Relaxed structures from a DFT study of these cases:
- the reaction Al(OiPr)2* + F* + iPrOH(g) → Al(OiPr)3* + HF(g) at a top Al atom (originally bonded to 5 F) on α-AlF3(01-12) at its fivefold site
- the reaction Al(OiPr)3* → Al vacancy + Al(OiPr)3(g) at a top Al atom (originally bonded to 5 F) on α-AlF3(01-12) at its fivefold site
- the reaction Al* + 3 F* → Al vacancy + AlF3(g) at a top Al atom (originally bonded to 5 F) on α-AlF3(01-12) at its fivefold site
- the reaction Al* + 3 F* + 3 iPrOH(g) → Al vacancy + Al(OiPr)3(g) + 3 HF(g) at a top Al atom (originally bonded to 5 F) on α-AlF3(01-12) at its fivefold site
- the vacancy left by removing a top Al atom (originally bonded to 5 F) and 3 F on α-AlF3(01-12) at its fivefold site
- the etch reaction AlF3(s) + 3 iPrOH(g) → Al(OiPr)3(g) + 3 HF(g) of bulk AlF3 (R-3c)
- a top Al atom (originally bonded to 5 F) carrying 2 OiPr (the surface has 2 F fewer) on α-AlF3(01-12) at its fivefold site
- a top Al atom (originally bonded to 5 F) carrying 3 OiPr (the surface has 3 F fewer) on α-AlF3(01-12) at its fivefold site

They can include metastable forms and reference structures, such as a clean host or a free molecule. Learned potentials proposed many of the starting structures, and made any amorphous part.

A slab (Al48C9F141H21O3), relaxed in r2SCAN+rVV10 with the first 56 atoms held:
222
Lattice="13.872 0 0 0.5614 13.8607 0 0 0 30" pbc="T T F"
F 6.68 0.451 6
F 13.616 0.451 6.001
F 3.353 3.916 6
F 10.285 3.914 6.001
F 6.958 7.379 6.001
F 13.898 7.383 6
F 3.633 10.847 6
F 10.57 10.849 6
F 1.965 0.369 7.363
F 8.901 0.369 7.363
F 3.991 1.794 7.396
F 10.927 1.794 7.397
F 5.574 3.834 7.363
F 12.509 3.834 7.362
F 0.663 5.26 7.395
F 7.6 5.259 7.396
F 2.246 7.3 7.363
F 9.181 7.299 7.362
F 4.272 8.725 7.396
F 11.207 8.725 7.395
F 5.854 10.765 7.363
F 12.791 10.765 7.363
F 0.944 12.19 7.396
F 7.88 12.19 7.396
Al 0.153 0.141 7.579
Al 7.089 0.141 7.579
Al 3.762 3.606 7.579
Al 10.697 3.606 7.58
Al 0.434 7.072 7.579
Al 7.37 7.071 7.579
Al 4.042 10.536 7.579
Al 10.978 10.537 7.579
Al 3.605 0.18 7.966
Al 10.541 0.18 7.967
Al 0.277 3.646 7.966
Al 7.214 3.645 7.967
Al 3.886 7.111 7.966
Al 10.822 7.111 7.965
Al 0.559 10.576 7.966
Al 7.494 10.576 7.966
F 6.93 1.913 8.076
F 13.866 1.913 8.076
F 2.002 3.298 8.083
F 8.938 3.297 8.086
F 3.603 5.378 8.076
F 10.539 5.378 8.075
F 5.611 6.763 8.085
F 12.546 6.763 8.082
F 7.211 8.843 8.075
F 14.147 8.843 8.077
F 2.283 10.227 8.084
F 9.219 10.228 8.083
F 3.883 12.308 8.076
F 10.819 12.308 8.077
F 5.891 13.693 8.084
F 12.827 13.693 8.084
F 4.128 3.336 9.438
F 11.058 3.348 9.445
F 7.725 6.794 9.408
F 4.426 10.266 9.419
F 1.105 13.736 9.418
F 8.031 13.719 9.417
F 0.778 6.823 9.466
F 11.326 10.307 9.493
F 3.294 0.609 9.618
F 10.199 0.571 9.606
F 6.839 4.078 9.595
F 13.877 4.083 9.617
F 3.615 7.533 9.618
F 10.549 7.593 9.597
F 7.207 11.007 9.618
F 14.122 10.992 9.617
F 7.596 2.002 10.845
F 9.029 4.07 10.787
F 11.23 5.491 10.786
F 5.457 0.59 10.875
F 12.393 0.592 10.852
F 0.679 2.016 10.885
F 4.331 5.463 10.901
F 5.746 7.53 10.921
F 0.976 8.938 10.903
F 7.873 8.941 10.863
F 2.419 10.998 10.86
F 4.554 12.41 10.886
F 2.144 4.047 10.982
F 9.356 10.991 10.99
F 11.486 12.413 10.996
Al 0.271 0.277 11.127
Al 7.211 0.263 11.123
Al 7.492 7.196 11.121
F 12.703 7.533 11.06
Al 4.156 10.663 11.133
Al 3.904 3.736 11.156
Al 10.786 3.778 11.241
Al 0.599 7.204 11.238
Al 3.744 0.275 11.347
Al 10.671 0.3 11.31
Al 7.369 3.742 11.278
Al 10.952 7.178 11.291
Al 11.106 10.658 11.281
Al 0.387 3.747 11.35
Al 4.039 7.199 11.362
Al 0.705 10.666 11.35
Al 7.63 10.665 11.351
F 9.189 6.862 11.512
F 3.517 2.039 11.642
F 10.397 2.025 11.574
F 5.629 3.396 11.627
F 12.536 3.406 11.596
F 7.09 5.49 11.614
F 2.331 6.8 11.552
F 3.772 8.963 11.623
F 5.87 10.346 11.592
F 12.841 10.33 11.63
F 7.372 12.435 11.617
F 14.327 12.443 11.602
F 2.555 13.826 11.621
F 9.482 13.816 11.63
F 14.049 5.496 11.66
F 10.706 8.931 11.663
F 6.901 0.742 12.862
F 13.834 0.753 12.87
F 3.7 4.214 12.927
F 10.435 4.183 12.86
F 7.253 7.652 12.876
F 3.861 11.129 12.874
F 7.763 3.402 13.021
F 11.121 6.746 12.994
F 0.603 7.641 12.988
F 4.141 0.002 13.077
F 11.111 0.133 13.053
F 0.702 3.436 13.105
F 4.378 6.942 13.116
F 1.143 10.428 13.05
F 7.958 10.362 13.065
F 10.877 11.064 13.051
F 7.865 5.545 14.288
F 12.984 11.102 14.342
F 1.304 12.56 14.346
F 2.139 0.698 14.431
F 4.366 2.142 14.393
F 1.105 5.521 14.405
F 11.443 8.954 14.386
F 5.988 11.033 14.429
F 8.119 12.503 14.375
Al 0.399 0.406 14.503
Al 7.307 0.364 14.49
F 9.052 0.551 14.492
F 12.866 6.902 14.519
Al 7.628 7.301 14.521
F 9.381 7.491 14.524
F 4.577 9.062 14.451
Al 4.252 10.805 14.523
Al 4.028 3.859 14.575
Al 7.564 3.799 14.724
Al 11.159 7.271 14.671
F 2.47 7.575 14.746
Al 10.864 0.309 14.784
F 5.805 4.086 14.783
Al 0.718 7.29 14.804
Al 3.898 0.392 14.898
Al 0.624 3.833 14.877
Al 11.286 10.736 14.859
Al 0.815 10.808 14.867
Al 7.762 10.76 14.887
F 12.768 4.449 15.033
Al 4.227 7.326 14.968
F 9.508 10.459 15.046
F 12.652 0.018 15.079
F 5.698 0.081 15.115
F 7.221 2.039 15.062
F 0.213 2.061 15.135
F 2.408 3.451 15.084
F 6.017 6.916 15.063
F 7.439 8.947 15.1
F 0.456 9.041 15.077
F 2.643 10.461 15.095
F 4.124 12.467 15.133
F 3.886 5.493 15.2
F 11.052 12.543 15.235
F 10.927 1.759 15.567
F 8.427 3.964 16.12
O 11.219 6.43 16.244
F 0.649 11.334 16.443
F 3.642 0.86 16.479
H 8.465 6.198 16.5
O 14.12 6.752 16.537
F 11.651 10.347 16.45
F 7.457 11.165 16.48
F 0.544 4.177 16.587
Al 12.862 5.402 16.609
F 4.218 7.72 16.596
H 8.773 7.989 16.796
C 8.903 6.964 17.149
H 1.991 8.809 17.242
H 2.793 6.324 17.497
C 10.354 6.639 17.453
H 12.408 2.231 17.602
H 14.171 9.2 17.633
H 11.038 8.671 17.757
C 0.817 7.11 17.866
C 1.151 8.579 17.901
H 10.398 5.679 17.957
O 12.367 4.84 18.125
H 8.356 6.893 18.091
C 1.987 6.218 18.221
H 1.695 5.174 18.299
C 10.973 7.726 18.301
C 12.16 2.502 18.629
H 13.875 6.91 18.568
H 11.968 7.436 18.635
H 11.073 2.589 18.696
H 13.901 3.709 18.919
H 1.46 8.842 18.915
C 12.811 3.821 19.006
H 2.381 6.538 19.188
H 10.361 7.881 19.191
H 12.49 1.699 19.292
C 12.477 4.243 20.426
H 11.397 4.362 20.536
H 12.954 5.195 20.665
H 12.818 3.496 21.145

A slab (Al48C9F141H21O3), relaxed in r2SCAN+rVV10 with the first 56 atoms held:
222
Lattice="13.872 0 0 0.5614 13.8607 0 0 0 30" pbc="T T F"
F 6.68 0.451 6
F 13.616 0.451 6.001
F 3.353 3.916 6
F 10.285 3.914 6.001
F 6.958 7.379 6.001
F 13.898 7.383 6
F 3.633 10.847 6
F 10.57 10.849 6
F 1.965 0.369 7.363
F 8.901 0.369 7.363
F 3.991 1.794 7.396
F 10.927 1.794 7.397
F 5.574 3.834 7.363
F 12.509 3.834 7.362
F 0.663 5.26 7.395
F 7.6 5.259 7.396
F 2.246 7.3 7.363
F 9.181 7.299 7.362
F 4.272 8.725 7.396
F 11.207 8.725 7.395
F 5.854 10.765 7.363
F 12.791 10.765 7.363
F 0.944 12.19 7.396
F 7.88 12.19 7.396
Al 0.153 0.141 7.579
Al 7.089 0.141 7.579
Al 3.762 3.606 7.579
Al 10.697 3.606 7.58
Al 0.434 7.072 7.579
Al 7.37 7.071 7.579
Al 4.042 10.536 7.579
Al 10.978 10.537 7.579
Al 3.605 0.18 7.966
Al 10.541 0.18 7.967
Al 0.277 3.646 7.966
Al 7.214 3.645 7.967
Al 3.886 7.111 7.966
Al 10.822 7.111 7.965
Al 0.559 10.576 7.966
Al 7.494 10.576 7.966
F 6.93 1.913 8.076
F 13.866 1.913 8.076
F 2.002 3.298 8.083
F 8.938 3.297 8.086
F 3.603 5.378 8.076
F 10.539 5.378 8.075
F 5.611 6.763 8.085
F 12.546 6.763 8.082
F 7.211 8.843 8.075
F 14.147 8.843 8.077
F 2.283 10.227 8.084
F 9.219 10.228 8.083
F 3.883 12.308 8.076
F 10.819 12.308 8.077
F 5.891 13.693 8.084
F 12.827 13.693 8.084
F 4.128 3.337 9.438
F 11.058 3.347 9.445
F 7.726 6.794 9.408
F 4.426 10.267 9.419
F 1.105 13.736 9.418
F 8.031 13.719 9.417
F 0.778 6.823 9.466
F 11.326 10.306 9.493
F 3.294 0.609 9.618
F 10.198 0.571 9.606
F 6.839 4.078 9.595
F 13.877 4.083 9.617
F 3.615 7.534 9.618
F 10.549 7.594 9.597
F 7.208 11.008 9.618
F 14.122 10.992 9.617
F 7.596 2.002 10.845
F 9.029 4.07 10.788
F 11.23 5.491 10.785
F 5.457 0.59 10.876
F 12.393 0.592 10.853
F 0.679 2.016 10.885
F 4.331 5.463 10.901
F 5.746 7.53 10.92
F 0.976 8.939 10.903
F 7.874 8.941 10.862
F 2.419 10.999 10.86
F 4.554 12.41 10.886
F 2.144 4.048 10.981
F 9.356 10.991 10.989
F 11.486 12.413 10.996
Al 0.271 0.277 11.127
Al 7.211 0.263 11.123
Al 7.492 7.196 11.121
F 12.704 7.533 11.059
Al 4.156 10.663 11.133
Al 3.904 3.736 11.156
Al 10.786 3.778 11.241
Al 0.599 7.204 11.238
Al 3.744 0.275 11.347
Al 10.671 0.301 11.31
Al 0.387 3.748 11.35
Al 7.369 3.742 11.278
Al 10.953 7.178 11.29
Al 11.107 10.658 11.281
Al 4.04 7.2 11.362
Al 0.705 10.666 11.35
Al 7.63 10.665 11.351
F 9.189 6.863 11.512
F 3.518 2.04 11.642
F 10.397 2.025 11.573
F 5.629 3.396 11.627
F 12.537 3.406 11.595
F 7.091 5.49 11.614
F 2.331 6.801 11.551
F 3.772 8.963 11.623
F 5.871 10.346 11.592
F 12.841 10.33 11.631
F 7.372 12.435 11.617
F 14.327 12.443 11.602
F 2.555 13.827 11.622
F 9.482 13.816 11.631
F 14.049 5.496 11.66
F 10.707 8.931 11.663
F 6.901 0.742 12.862
F 13.834 0.753 12.87
F 3.7 4.214 12.927
F 10.436 4.183 12.86
F 7.252 7.652 12.875
F 3.861 11.129 12.874
F 7.764 3.401 13.02
F 11.124 6.745 12.992
F 0.604 7.641 12.988
F 4.141 0.002 13.078
F 11.109 0.134 13.055
F 0.702 3.436 13.105
F 4.378 6.943 13.116
F 1.144 10.428 13.051
F 7.959 10.361 13.064
F 10.878 11.065 13.052
F 7.867 5.545 14.285
F 12.985 11.102 14.343
F 1.304 12.56 14.346
F 2.139 0.697 14.432
F 4.367 2.142 14.393
F 1.105 5.521 14.406
F 11.445 8.954 14.384
F 5.99 11.035 14.427
F 8.118 12.503 14.374
Al 0.399 0.406 14.502
Al 7.306 0.363 14.49
F 9.051 0.549 14.497
F 12.867 6.903 14.519
Al 7.629 7.301 14.52
F 9.382 7.494 14.516
F 4.578 9.064 14.452
Al 4.254 10.806 14.522
Al 4.028 3.859 14.574
Al 7.564 3.8 14.724
Al 11.159 7.272 14.667
F 2.471 7.575 14.748
Al 10.864 0.308 14.786
F 5.806 4.087 14.78
Al 0.718 7.29 14.804
Al 3.898 0.393 14.899
Al 0.624 3.834 14.877
Al 11.287 10.735 14.859
Al 0.816 10.808 14.867
Al 7.763 10.759 14.885
F 12.767 4.451 15.03
Al 4.229 7.327 14.969
F 9.508 10.456 15.043
F 12.652 0.018 15.079
F 5.698 0.081 15.117
F 7.221 2.04 15.063
F 0.212 2.061 15.133
F 2.408 3.452 15.085
F 6.018 6.914 15.062
F 7.437 8.946 15.097
F 0.457 9.041 15.078
F 2.644 10.462 15.094
F 4.126 12.466 15.135
F 3.887 5.493 15.2
F 11.053 12.541 15.237
F 10.927 1.756 15.572
F 8.421 3.968 16.123
O 11.216 6.432 16.24
F 0.65 11.333 16.444
F 3.64 0.862 16.479
H 8.459 6.216 16.49
O 14.119 6.751 16.537
F 11.649 10.343 16.45
F 7.46 11.16 16.479
F 0.541 4.177 16.588
Al 12.858 5.402 16.605
F 4.222 7.722 16.596
H 8.783 8.003 16.789
C 8.902 6.977 17.142
H 1.978 8.814 17.251
C 10.35 6.638 17.448
H 2.8 6.344 17.498
H 12.489 2.226 17.591
H 14.156 9.194 17.64
H 11.049 8.661 17.766
H 10.385 5.673 17.945
C 0.815 7.105 17.867
C 1.14 8.577 17.908
O 12.357 4.837 18.118
H 8.353 6.91 18.082
C 1.992 6.22 18.216
H 1.709 5.172 18.279
C 10.975 7.714 18.304
H 11.112 2.548 18.643
C 12.202 2.491 18.609
H 13.875 6.896 18.569
H 11.965 7.413 18.641
H 13.9 3.746 18.948
H 1.445 8.838 18.923
C 12.806 3.826 19.006
H 2.377 6.531 19.189
H 10.36 7.869 19.194
H 12.534 1.697 19.283
C 12.422 4.235 20.417
H 11.336 4.321 20.499
H 12.863 5.201 20.67
H 12.766 3.497 21.144

A slab (Al48C9F141H21O3), relaxed in r2SCAN+rVV10 with the first 56 atoms held:
222
Lattice="13.872 0 0 0.5614 13.8607 0 0 0 30" pbc="T T F"
F 6.68 0.451 6
F 13.616 0.451 6.001
F 3.353 3.916 6
F 10.285 3.914 6.001
F 6.958 7.379 6.001
F 13.898 7.383 6
F 3.633 10.847 6
F 10.57 10.849 6
F 1.965 0.369 7.363
F 8.901 0.369 7.363
F 3.991 1.794 7.396
F 10.927 1.794 7.397
F 5.574 3.834 7.363
F 12.509 3.834 7.362
F 0.663 5.26 7.395
F 7.6 5.259 7.396
F 2.246 7.3 7.363
F 9.181 7.299 7.362
F 4.272 8.725 7.396
F 11.207 8.725 7.395
F 5.854 10.765 7.363
F 12.791 10.765 7.363
F 0.944 12.19 7.396
F 7.88 12.19 7.396
Al 0.153 0.141 7.579
Al 7.089 0.141 7.579
Al 3.762 3.606 7.579
Al 10.697 3.606 7.58
Al 0.434 7.072 7.579
Al 7.37 7.071 7.579
Al 4.042 10.536 7.579
Al 10.978 10.537 7.579
Al 3.605 0.18 7.966
Al 10.541 0.18 7.967
Al 0.277 3.646 7.966
Al 7.214 3.645 7.967
Al 3.886 7.111 7.966
Al 10.822 7.111 7.965
Al 0.559 10.576 7.966
Al 7.494 10.576 7.966
F 6.93 1.913 8.076
F 13.866 1.913 8.076
F 2.002 3.298 8.083
F 8.938 3.297 8.086
F 3.603 5.378 8.076
F 10.539 5.378 8.075
F 5.611 6.763 8.085
F 12.546 6.763 8.082
F 7.211 8.843 8.075
F 14.147 8.843 8.077
F 2.283 10.227 8.084
F 9.219 10.228 8.083
F 3.883 12.308 8.076
F 10.819 12.308 8.077
F 5.891 13.693 8.084
F 12.827 13.693 8.084
F 4.127 3.337 9.439
F 11.058 3.347 9.446
F 7.726 6.794 9.408
F 4.426 10.267 9.419
F 1.106 13.736 9.418
F 8.031 13.719 9.417
F 0.777 6.824 9.467
F 11.325 10.304 9.492
F 3.293 0.611 9.618
F 10.195 0.576 9.603
F 6.84 4.077 9.595
F 13.88 4.081 9.618
F 3.615 7.535 9.617
F 10.551 7.593 9.597
F 7.208 11.007 9.618
F 14.123 10.991 9.617
F 12.394 0.592 10.846
F 7.596 2.001 10.846
F 9.03 4.067 10.787
F 11.231 5.49 10.785
F 5.457 0.591 10.873
F 0.679 2.017 10.889
F 4.331 5.464 10.899
F 5.747 7.53 10.921
F 0.977 8.939 10.905
F 7.874 8.941 10.863
F 2.419 10.999 10.86
F 4.554 12.411 10.883
F 2.144 4.048 10.987
F 9.355 10.989 10.992
F 11.484 12.411 10.982
Al 0.271 0.277 11.127
Al 7.211 0.263 11.122
Al 7.494 7.196 11.121
F 12.705 7.534 11.061
Al 4.156 10.664 11.132
Al 3.904 3.737 11.157
Al 10.786 3.777 11.242
Al 0.6 7.204 11.241
Al 3.744 0.276 11.346
Al 10.671 0.298 11.303
Al 7.369 3.741 11.279
Al 10.954 7.177 11.291
Al 11.107 10.658 11.279
Al 0.387 3.748 11.355
Al 4.04 7.2 11.36
Al 0.706 10.667 11.351
Al 7.629 10.665 11.352
F 2.331 6.799 11.548
F 9.19 6.862 11.511
F 3.518 2.04 11.643
F 10.4 2.022 11.577
F 5.629 3.396 11.627
F 12.536 3.406 11.596
F 7.092 5.49 11.614
F 3.772 8.964 11.621
F 5.87 10.347 11.591
F 12.841 10.33 11.63
F 7.371 12.436 11.616
F 14.327 12.443 11.602
F 2.555 13.827 11.622
F 9.482 13.815 11.627
F 14.049 5.496 11.662
F 10.707 8.931 11.663
F 6.9 0.741 12.863
F 13.828 0.752 12.87
F 3.704 4.218 12.93
F 10.434 4.185 12.859
F 7.256 7.651 12.874
F 3.862 11.135 12.873
F 11.114 0.112 13.04
F 7.763 3.402 13.022
F 11.127 6.746 12.993
F 0.611 7.639 12.992
F 10.882 11.068 13.049
F 4.144 0.005 13.075
F 0.696 3.439 13.114
F 4.374 6.939 13.113
F 1.145 10.43 13.053
F 7.952 10.364 13.067
F 7.875 5.544 14.29
F 12.987 11.103 14.344
F 2.138 0.703 14.417
F 4.367 2.147 14.391
F 1.105 5.519 14.414
F 11.45 8.957 14.385
F 4.574 9.065 14.421
F 5.988 11.033 14.449
F 8.11 12.501 14.383
F 1.304 12.562 14.353
Al 0.399 0.407 14.502
Al 7.304 0.363 14.49
F 9.05 0.539 14.491
F 12.87 6.902 14.52
Al 7.634 7.3 14.519
F 9.386 7.496 14.515
Al 4.251 10.807 14.521
Al 4.031 3.864 14.578
Al 7.571 3.799 14.726
Al 11.164 7.274 14.67
Al 10.866 0.309 14.764
F 5.811 4.086 14.789
Al 0.719 7.287 14.81
F 2.472 7.572 14.758
Al 3.894 0.398 14.893
Al 0.625 3.834 14.889
Al 11.288 10.739 14.856
Al 0.816 10.808 14.871
Al 7.764 10.757 14.892
Al 4.234 7.334 14.961
F 9.511 10.458 15.039
F 12.651 0.021 15.082
F 5.694 0.088 15.119
F 7.229 2.039 15.065
F 0.218 2.059 15.141
F 2.412 3.456 15.089
F 12.768 4.45 15.058
F 6.021 6.913 15.051
F 7.44 8.944 15.098
F 0.458 9.04 15.08
F 2.645 10.461 15.097
F 4.12 12.472 15.127
F 3.894 5.499 15.205
F 11.057 12.547 15.234
F 10.934 1.796 15.474
F 8.431 3.965 16.125
O 11.219 6.441 16.246
F 0.65 11.331 16.448
F 3.622 0.871 16.471
H 8.46 6.232 16.494
O 14.119 6.75 16.546
F 11.647 10.352 16.45
F 7.481 11.146 16.493
F 0.549 4.168 16.604
Al 12.867 5.398 16.635
F 4.249 7.758 16.581
H 8.787 8.02 16.783
C 8.905 6.997 17.142
H 1.931 8.86 17.263
C 10.353 6.658 17.448
H 2.84 6.45 17.479
H 12.748 2.252 17.616
H 14.1 9.184 17.661
H 11.051 8.683 17.757
H 11.038 2.623 17.86
C 0.825 7.11 17.872
C 1.103 8.591 17.922
H 10.383 5.698 17.954
H 8.356 6.936 18.082
O 12.375 4.886 18.159
H 1.796 5.204 18.212
C 2.037 6.263 18.188
C 10.979 7.738 18.3
C 11.997 2.513 18.367
H 13.905 6.866 18.583
H 11.971 7.44 18.634
H 1.405 8.855 18.937
H 11.927 1.69 19.081
H 0.632 3.391 19.068
C 12.384 3.803 19.067
H 2.408 6.551 19.174
H 10.366 7.897 19.19
C 13.725 3.69 19.772
H 11.618 4.03 19.823
H 14.006 4.644 20.222
H 13.675 2.94 20.564

A slab (Al48C9F141H21O3), relaxed in r2SCAN+rVV10 with the first 56 atoms held:
222
Lattice="13.872 0 0 0.5614 13.8607 0 0 0 30" pbc="T T F"
F 6.68 0.451 6
F 13.616 0.451 6.001
F 3.353 3.916 6
F 10.285 3.914 6.001
F 6.958 7.379 6.001
F 13.898 7.383 6
F 3.633 10.847 6
F 10.57 10.849 6
F 1.965 0.369 7.363
F 8.901 0.369 7.363
F 3.991 1.794 7.396
F 10.927 1.794 7.397
F 5.574 3.834 7.363
F 12.509 3.834 7.362
F 0.663 5.26 7.395
F 7.6 5.259 7.396
F 2.246 7.3 7.363
F 9.181 7.299 7.362
F 4.272 8.725 7.396
F 11.207 8.725 7.395
F 5.854 10.765 7.363
F 12.791 10.765 7.363
F 0.944 12.19 7.396
F 7.88 12.19 7.396
Al 0.153 0.141 7.579
Al 7.089 0.141 7.579
Al 3.762 3.606 7.579
Al 10.697 3.606 7.58
Al 0.434 7.072 7.579
Al 7.37 7.071 7.579
Al 4.042 10.536 7.579
Al 10.978 10.537 7.579
Al 3.605 0.18 7.966
Al 10.541 0.18 7.967
Al 0.277 3.646 7.966
Al 7.214 3.645 7.967
Al 3.886 7.111 7.966
Al 10.822 7.111 7.965
Al 0.559 10.576 7.966
Al 7.494 10.576 7.966
F 6.93 1.913 8.076
F 13.866 1.913 8.076
F 2.002 3.298 8.083
F 8.938 3.297 8.086
F 3.603 5.378 8.076
F 10.539 5.378 8.075
F 5.611 6.763 8.085
F 12.546 6.763 8.082
F 7.211 8.843 8.075
F 14.147 8.843 8.077
F 2.283 10.227 8.084
F 9.219 10.228 8.083
F 3.883 12.308 8.076
F 10.819 12.308 8.077
F 5.891 13.693 8.084
F 12.827 13.693 8.084
F 4.127 3.336 9.44
F 7.717 6.789 9.405
F 4.418 10.267 9.421
F 11.342 10.31 9.44
F 1.102 13.736 9.422
F 8.032 13.717 9.414
F 11.059 3.36 9.461
F 0.751 6.833 9.481
F 3.294 0.606 9.62
F 10.205 0.587 9.606
F 6.847 4.081 9.596
F 13.887 4.079 9.623
F 3.636 7.538 9.619
F 10.601 7.514 9.621
F 7.172 11.01 9.607
F 14.119 10.998 9.615
F 7.605 1.999 10.85
F 9.039 4.071 10.8
F 7.865 8.941 10.841
F 5.458 0.588 10.877
F 12.395 0.592 10.88
F 0.689 2.014 10.895
F 4.347 5.46 10.902
F 11.258 5.483 10.893
F 0.957 8.943 10.907
F 2.409 10.995 10.867
F 9.329 11.024 10.92
F 4.549 12.406 10.896
F 11.495 12.423 10.912
F 2.151 4.045 11
F 5.756 7.537 10.956
Al 0.275 0.278 11.131
Al 7.214 0.259 11.118
Al 7.502 7.193 11.116
Al 4.146 10.658 11.134
Al 3.912 3.734 11.159
F 12.699 7.545 11.193
Al 11.082 10.675 11.192
Al 10.672 0.289 11.318
Al 7.376 3.745 11.277
Al 10.792 3.767 11.271
Al 0.601 7.203 11.259
Al 0.689 10.667 11.346
Al 7.617 10.664 11.326
Al 3.746 0.274 11.35
Al 0.39 3.746 11.361
Al 4.045 7.195 11.364
Al 10.948 7.172 11.391
F 2.34 6.782 11.518
F 9.185 6.839 11.498
F 10.618 8.965 11.505
F 3.523 2.037 11.648
F 10.401 2.004 11.593
F 5.638 3.387 11.621
F 12.546 3.384 11.604
F 7.086 5.494 11.623
F 3.762 8.958 11.628
F 5.859 10.342 11.594
F 12.81 10.348 11.612
F 7.359 12.43 11.608
F 14.323 12.443 11.608
F 2.557 13.822 11.628
F 9.484 13.796 11.625
F 14.055 5.494 11.673
F 6.915 0.73 12.856
F 13.842 0.745 12.877
F 10.43 4.116 12.898
F 3.728 4.211 12.935
F 7.337 7.657 12.886
F 3.852 11.123 12.882
F 10.831 11.212 12.941
F 7.77 3.434 13.018
F 0.71 7.652 13.001
F 7.945 10.325 13.036
F 4.141 0.006 13.086
F 11.079 0.071 13.093
F 0.692 3.443 13.122
F 10.997 6.795 13.135
F 4.378 6.939 13.121
F 1.134 10.437 13.053
F 11.441 9.029 13.703
F 8.07 12.457 14.285
F 4.379 2.137 14.419
F 1.112 5.535 14.398
F 7.963 5.565 14.386
F 12.972 11.017 14.35
F 1.314 12.552 14.367
Al 7.308 0.321 14.479
Al 0.402 0.411 14.508
F 2.139 0.7 14.455
F 12.898 7.094 14.506
Al 7.684 7.319 14.53
F 4.573 9.063 14.452
Al 4.252 10.803 14.526
F 5.986 11.021 14.454
F 9.059 0.376 14.554
Al 4.048 3.855 14.584
Al 11.266 10.582 14.598
Al 7.604 3.789 14.727
F 5.842 4.075 14.781
Al 0.766 7.295 14.811
F 2.518 7.562 14.798
F 9.401 7.603 14.811
Al 11.252 7.629 14.804
Al 10.855 0.125 14.853
Al 3.906 0.39 14.909
Al 0.615 3.858 14.894
F 9.522 10.419 14.944
Al 7.758 10.744 14.854
Al 0.838 10.805 14.866
F 7.263 2.003 15.008
F 6.06 6.906 15.025
Al 4.273 7.317 14.977
F 5.706 0.064 15.126
F 0.185 2.065 15.13
F 2.414 3.464 15.075
F 12.775 4.549 15.052
F 7.412 8.956 15.128
F 0.531 9.051 15.101
F 2.648 10.481 15.13
F 4.131 12.464 15.134
F 13.224 13.818 15.062
F 3.929 5.485 15.216
F 11.134 12.309 15.311
F 10.848 1.441 15.845
F 11.512 9.325 15.894
F 8.47 3.84 16.122
O 11.353 6.624 16.32
F 0.551 11.315 16.437
F 3.651 0.84 16.495
O 0.315 6.751 16.539
F 7.569 11.201 16.452
F 0.55 4.165 16.599
Al 12.843 5.481 16.636
F 4.31 7.714 16.604
H 8.864 5.794 17.037
H 9.966 7.993 17.002
H 2.141 8.742 17.241
C 10.501 7.146 17.434
H 12.597 2.26 17.534
H 2.872 6.269 17.48
H 0.472 9.197 17.649
C 9.498 6.107 17.865
C 0.91 7.082 17.861
C 1.3 8.539 17.905
O 12.356 4.855 18.129
H 1.75 5.119 18.247
H 10 5.219 18.246
C 2.062 6.158 18.198
H 12.096 8.386 18.187
H 11.176 2.511 18.542
C 12.268 2.49 18.548
H 13.971 6.908 18.573
C 11.342 7.695 18.565
H 8.868 6.528 18.652
H 1.626 8.78 18.919
C 12.816 3.832 18.997
H 13.913 3.79 18.966
H 11.811 6.892 19.129
H 12.602 1.69 19.212
H 2.457 6.447 19.174
H 10.687 8.254 19.236
C 12.384 4.179 20.412
H 11.295 4.235 20.469
H 12.794 5.145 20.716
H 12.73 3.423 21.119
